[transition-state theory on rev-vdW-DF2//r²SCAN+rVV10] pristine Cu(111), reaction Ru(tmm)(CO)3 → Ru(tmm)(CO)2* + CO* (Ru(tmm)(CO)3 = tricarbonyl(trimethylenemethane)ruthenium) at a full inhibitor layer of pyridine (bound by pyridine → C5H4N* + ½ H2; 4.7 per nm²), less one molecule per cell,, A = 1.48 nm², P = 10 Pa (remark: not checked against measurements; an unconfirmed saddle; the inhibitors move aside, over an unknown barrier; with estimated vibrations): Arrhenius parameter Ea for the rate constant from the adsorbed state at 250 °C = 1.99 eV, log k (base 10, k in s⁻¹) for the surface reaction from the adsorbed state at 250 °C = -6.1, log10 of the backward rate constant (s⁻¹) at 250 °C = 10.4, log10 of the forward rate per site in s⁻¹ at 250 °C, ignoring the reverse reaction = -15.9
[transition-state theory on rev-vdW-DF2//r²SCAN+rVV10] amorphous Al₂O₃ surface with an OH density of 7.2 nm⁻², reaction [C2H3O2]* + MoCp2H2 → H* + [C2H3O2]MoH(C5H5)2* (MoCp2H2 = bis(cyclopentadienyl)dihydridomolybdenum) at a full inhibitor layer of acetic acid (bound by AcOH + OH* → C2H3O2* + H2O; 5.4 per nm²), less one molecule per cell,, A = 1.11 nm², P = 10 Pa (remark: not checked against measurements; from a constrained structure, not a true saddle; one patch of a glass that a learned potential made; the reference layer relaxed to a lower form; the slab has a lower form; with estimated vibrations): Arrhenius parameter Ea for the rate constant from the adsorbed state at 250 °C = 2.05 eV, log k (base 10, k in s⁻¹) for the surface reaction from the adsorbed state at 250 °C = -7.5, log10 of the backward rate constant (s⁻¹) at 250 °C = 10.8, log10 of the forward rate per site in s⁻¹ at 250 °C, ignoring the reverse reaction = -15.0
[transition-state theory on r²SCAN+rVV10] pristine Mo(110), reaction MoO2Cl2 → MoO2Cl* + Cl* at a full inhibitor layer of butylphosphonic acid (bound by BuPO3H2 → PC4H10O3* + ½ H2; 5.9 per nm²), less one molecule per cell,, A = 1.54 nm², P = 10 Pa (remark: not checked against measurements; from a constrained structure, not a true saddle; the adsorbed precursor is ionized, so this holds only at about one per cell; the reference layer relaxed to a lower form; the top may be a constrained point on the way into the layer; with estimated vibrations): Arrhenius parameter Ea for the rate constant from the adsorbed state at 400 °C = 1.38 eV, log10 of the pre-exponential factor for the reaction from the adsorbed state in s⁻¹ at 400 °C = 11.8, log k (base 10, k in s⁻¹) for the surface reaction from the adsorbed state at 400 °C = 1.5, log10 of the forward rate per site in s⁻¹ at 400 °C, ignoring the reverse reaction = -3.1
[transition-state theory on ωB97M-V//r²SCAN+rVV10] amorphous HfO₂ surface with an OH density of 6.7 nm⁻², reaction [C2H3O2]* + HfCl4 → Cl* + [C2H3O2]HfCl3* at a full inhibitor layer of acetic acid (bound by AcOH + OH* → C2H3O2* + H2O; 6.7 per nm²), less one molecule per cell,, A = 1.19 nm², P = 10 Pa (remark: not checked against measurements; an unconfirmed saddle; one patch of a glass that a learned potential made; with estimated vibrations): Arrhenius parameter Ea for the rate constant from the adsorbed state at 250 °C = 1.43 eV, log k (base 10, k in s⁻¹) for the surface reaction from the adsorbed state at 250 °C = -0.6, log10 of the forward rate per site in s⁻¹ at 250 °C, ignoring the reverse reaction = -0.6
[transition-state theory on rev-vdW-DF2//r²SCAN+rVV10] pristine W(110), reaction HfCp(NMe2)3 → C11H22HfN3* + H* (by C-H scission; HfCp(NMe2)3 = (cyclopentadienyl)tris(dimethylamido)hafnium) at a full inhibitor layer of aniline (bound by aniline → C6H6N* + ½ H2; 2.0 per nm²), less one molecule per cell,, A = 1.48 nm², P = 10 Pa (remark: not checked against measurements; an unconfirmed saddle; with estimated vibrations): Arrhenius parameter Ea for the rate constant from the adsorbed state at 250 °C = 0.70 eV, log k (base 10, k in s⁻¹) for the surface reaction from the adsorbed state at 250 °C = 6.4, log10 of the backward rate constant (s⁻¹) at 250 °C = -7.7, log10 of the reaction probability at 250 °C = 0.0
[transition-state theory on rev-vdW-DF2//r²SCAN+rVV10] amorphous SiO₂ surface with an OH density of 4.1 nm⁻², reaction O-H* + Ru(C6H6)(chd) → O-Ru(C6H6)(chd·H)* (Ru(C6H6)(chd) = (benzene)(1,3-cyclohexadiene)ruthenium) at a full inhibitor layer of (dimethylamino)trimethylsilane (bound by SiMe3(NMe2) + H* → SiC3H9* + C2H7N; 2.8 per nm²), A = 1.45 nm², P = 10 Pa (remark: not checked against measurements; a spectator ligand has slipped on or left its metal; one patch of a glass that a learned potential made; the slab has a lower form; with estimated vibrations): Arrhenius parameter Ea for the rate constant from the adsorbed state at 250 °C = 3.50 eV, log k (base 10, k in s⁻¹) for the surface reaction from the adsorbed state at 250 °C = -21.3, log10 of the backward rate constant (s⁻¹) at 250 °C = 10.5, log10 of the forward rate per site in s⁻¹ at 250 °C, ignoring the reverse reaction = -30.8
[transition-state theory on HSE06-D3(BJ)//r²SCAN+rVV10] amorphous Si3N4 with 4.3 NH2 and 4.3 NH per nm², reaction [C5H7O2]* + Hf(NMe2)4 → NMe2* + [C5H7O2]Hf(NMe2)3 (Hf(NMe2)4 = tetrakis(dimethylamido)hafnium) at a full inhibitor layer of acetylacetone (enol) (bound by Hacac + NH2* → C5H7O2* + NH3; 3.4 per nm²), 1.16 nm² cell, gas at 10 Pa (remark: not checked against measurements; from a constrained structure, not a true saddle; its edge-sharing tetrahedra may be unusually reactive; one patch of a glass that a learned potential made; other bonds change too; the slab has a lower form; with estimated vibrations): Arrhenius parameter Ea for the rate constant from the adsorbed state at 250 °C = 5.94 eV, log k (base 10, k in s⁻¹) for the surface reaction from the adsorbed state at 250 °C = -44.1, log10 of the reaction probability at 250 °C = -59.3
[transition-state theory on HSE06-D3(BJ)//r²SCAN+rVV10] monoclinic ZrO₂(1̄11), hydroxylated (4.5 bridging OH per nm²), reaction O-H* + Ru(EtCp)2 → O-Ru(EtCp)* + EtCpH (Ru(EtCp)2 = bis(ethylcyclopentadienyl)ruthenium) at a full inhibitor layer of butanal (bound by butanal + H* → C4H9O*; 3.0 per nm²), less one molecule per cell,, A = 1.33 nm², P = 10 Pa (remark: not checked against measurements; an unconfirmed saddle; with estimated vibrations): Arrhenius parameter Ea for the rate constant from the adsorbed state at 250 °C = 2.66 eV, log k (base 10, k in s⁻¹) for the surface reaction from the adsorbed state at 250 °C = -13.1, log10 of the reaction probability at 250 °C = -20.0
[transition-state theory on rev-vdW-DF2//r²SCAN+rVV10] Si(110) at 1 ML H coverage (one H on every top-layer Si), reaction Si-H* + SiH4 → Si-SiH3* + H2, A = 1.25 nm², P = 10 Pa (remark: this method missed its lab check on sticking probabilities; a lower path may exist): Arrhenius parameter Ea for the rate constant from the adsorbed state at 250 °C = 2.45 eV, log k (base 10, k in s⁻¹) for the surface reaction from the adsorbed state at 250 °C = -11.8, log10 of the backward rate constant (s⁻¹) at 250 °C = -14.3, log10 of the reaction probability at 250 °C = -24.8
[transition-state theory on rev-vdW-DF2//r²SCAN+rVV10] pristine Ru(0001), reaction MoO2Cl2 → MoO2Cl* + Cl* at a full inhibitor layer of (dimethylamino)trimethylsilane (bound by SiMe3(NMe2) → SiC5H14N* + ½ H2; 1.9 per nm²), A = 1.57 nm², P = 10 Pa (remark: not checked against measurements; a lower path may exist; from a constrained structure, not a true saddle; the inhibitors move aside, over an unknown barrier; the rate leaves out the wait in a deeper state, so may be far too fast; the top may be a constrained point on the way into the layer; with estimated vibrations): Arrhenius parameter Ea for the rate constant from the adsorbed state at 400 °C = 0.41 eV, log k (base 10, k in s⁻¹) for the surface reaction from the adsorbed state at 400 °C = 10.0, log10 of the backward rate constant (s⁻¹) at 400 °C = -3.4, log10 of the reaction probability at 400 °C = -2.8
[transition-state theory on optB88-vdW//r²SCAN+rVV10] a-WO₃ with 4.1 OH/nm² (W native oxide model), reaction O-H* + MoO2Br2 → O-MoO2Br* + HBr, A = 1.46 nm², P = 10 Pa (remark: r2SCAN+rVV10 missed its lab check on sticking probabilities; one patch of a glass that a learned potential made): Arrhenius parameter Ea for the rate constant from the adsorbed state at 250 °C = 0.58 eV, log k (base 10, k in s⁻¹) for the surface reaction from the adsorbed state at 250 °C = 6.5, log10 of the backward rate constant (s⁻¹) at 250 °C = 9.9, log10 of the reaction probability at 250 °C = -3.8
[transition-state theory on rev-vdW-DF2//r²SCAN+rVV10] AlN(0001) surface (3/4 ML NH₂ + 1/4 ML NH₃ atop Al) bearing N-MoOCl₃* formed from N-H* and MoOCl₄ with release of HCl, reaction MoOCl3* + H2 → MoHOCl2* + HCl, A = 1.00 nm², P = 10 Pa (remark: not checked against measurements; the polar slab has an unscreened field; the precursor's own reaction is doubtful; the reference surface relaxed to a lower form): Arrhenius parameter Ea for the rate constant from the adsorbed state at 250 °C = 0.85 eV, log k (base 10, k in s⁻¹) for the surface reaction from the adsorbed state at 250 °C = 1.9, log10 of the backward rate constant (s⁻¹) at 250 °C = 12.1, activation energy from the local Arrhenius slope for gaseous product desorption at 250 °C = 0.51 eV, log10 of the first-order rate constant for desorption of the gaseous product in s⁻¹ at 250 °C = 10.3, log10 of the reaction probability at 250 °C = -12.6
[transition-state theory on optB88-vdW//r²SCAN+rVV10] amorphous TiO₂ surface with an OH density of 4.1 nm⁻², reaction O-H* + Hf(NO3)4 → O-Hf(NO3)3* + HNO3, A = 1.46 nm², P = 10 Pa (remark: r2SCAN+rVV10 missed its lab check on sticking probabilities; one patch of a glass that a learned potential made): Arrhenius parameter Ea for the rate constant from the adsorbed state at 250 °C = 0.71 eV, log k (base 10, k in s⁻¹) for the surface reaction from the adsorbed state at 250 °C = 6.6, log10 of the backward rate constant (s⁻¹) at 250 °C = 11.8, log10 of the reaction probability at 250 °C = -0.1
[transition-state theory on r²SCAN+rVV10] wurtzite-type CoO(0001) surface with a bridging OH coverage of 5.7 nm⁻² (model of the native oxide of Co), reaction O-H* + Hf(OiPr)4 → O-Hf(OiPr)3* + iPrOH (Hf(OiPr)4 = tetraisopropoxohafnium), A = 1.40 nm², P = 10 Pa (remark: this method missed its lab check on sticking probabilities; includes a rearrangement of the surface): Arrhenius parameter Ea for the rate constant from the adsorbed state at 250 °C = 0.40 eV, log10 of the pre-exponential factor for the reaction from the adsorbed state in s⁻¹ at 250 °C = 13.1, log k (base 10, k in s⁻¹) for the surface reaction from the adsorbed state at 250 °C = 9.3
[transition-state theory on rev-vdW-DF2//r²SCAN+rVV10] pristine TiN(100), reaction RuCp2 → C10H9Ru* + H* (by C-H scission, with the H going to the surface's N; RuCp2 = bis(cyclopentadienyl)ruthenium) at a full inhibitor layer of ethanol (bound by EtOH → C2H5O* + ½ H2; 6.7 per nm²), less one molecule per cell,, A = 1.78 nm², P = 10 Pa (remark: not checked against measurements; a lower path may exist; its electronic state is in doubt; with estimated vibrations): Arrhenius parameter Ea for the rate constant from the adsorbed state at 250 °C = 2.38 eV, log k (base 10, k in s⁻¹) for the surface reaction from the adsorbed state at 250 °C = -10.2, log10 of the forward rate per site in s⁻¹ at 250 °C, ignoring the reverse reaction = -17.5
[transition-state theory on HSE06-D3(BJ)//r²SCAN+rVV10] amorphous Ta₂O₅ surface with an OH density of 4.7 nm⁻², reaction O-H* + Ru(tmm)(CO)3 → O-Ru(CO)3(tmm·H)* (Ru(tmm)(CO)3 = tricarbonyl(trimethylenemethane)ruthenium) at a full inhibitor layer of acetic acid (bound by AcOH + OH* → C2H3O2* + H2O; 3.9 per nm²), less one molecule per cell,, A = 1.27 nm², P = 10 Pa (remark: not checked against measurements; one patch of a glass that a learned potential made; the slab has a lower form; with estimated vibrations): Arrhenius parameter Ea for the rate constant from the adsorbed state at 250 °C = 1.01 eV, log k (base 10, k in s⁻¹) for the surface reaction from the adsorbed state at 250 °C = 2.9, log10 of the backward rate constant (s⁻¹) at 250 °C = 7.8, log10 of the forward rate per site in s⁻¹ at 250 °C, ignoring the reverse reaction = 0.5